Task: estimate the DFT (LDA) result for MoIrPt (space group I4mm).
Answer: formation energy -0.29 eV/atom

Q: What does DFT-HSE06 give for Ta3In (space group Pm-3n) (remark: doubtful: it includes the strain energy of another functional's geometry)?
A: The formation energy is 0.08 eV/atom.

Q: What does PET-OMat-S (machine-learned potential) give for Li2Ba2ZrSeS4 (space group C2/m)?
A: The formation energy is -1.71 eV/atom.

Task: estimate the r2SCAN+D3(BJ)-ATM result for Ca2Pd2Sn (space group Immm).
Answer: formation energy -0.83 eV/atom

Task: estimate the DFT-HSE06 result for ordered Cd0.25Zn0.75S0.5Se0.5 (space group Pm).
Answer: formation energy -0.87 eV/atom

Task: estimate the DFT-PBEsol result for perovskite lanthanum indate.
Answer: formation energy -2.57 eV/atom

Q: What does SCAN give for RuMo2Al (space group Ama2) (remark: doubtful: it includes the strain energy of another functional's geometry)?
A: The formation energy is -0.26 eV/atom.

Task: estimate the DFT (LDA) result for Ag3IrAu2 (space group P4/mmm) (remark: doubtful: it includes the strain energy of another functional's geometry).
Answer: formation energy 0.18 eV/atom

Task: estimate the r2SCAN+rVV10 result for NiAl2 (space group P-3m1).
Answer: formation energy -0.30 eV/atom

Task: estimate the DFT-r2SCAN result for KLiZnS2 (space group I-4m2).
Answer: formation energy -1.33 eV/atom

Q: What does DFT (LDA) give for SrCaTiPtO6 (space group I-4)?
A: The formation energy is -2.73 eV/atom.

Q: What does DFT-HSE06 give for MgZrRhZn (space group F-43m) (remark: doubtful: it includes the strain energy of another functional's geometry)?
A: The formation energy is -0.53 eV/atom.

Q: What does DFT (LDA) give for GePb3C3Sn (space group Amm2) (remark: doubtful: it includes the strain energy of another functional's geometry)?
A: The formation energy is 1.23 eV/atom.

Q: What does r2SCAN+rVV10 give for Ca2HfTaN4 (space group P2/m)?
A: The formation energy is -1.70 eV/atom.

Task: estimate the HSE06+D3(BJ) result for ordered CuBr1.5Cl0.5 (space group Pm) (remark: doubtful).
Answer: formation energy -0.62 eV/atom

Q: What does N12 give for ordered Cd0.8Hg0.2S0.2Te0.8 (space group R3m)?
A: The formation energy is -0.34 eV/atom.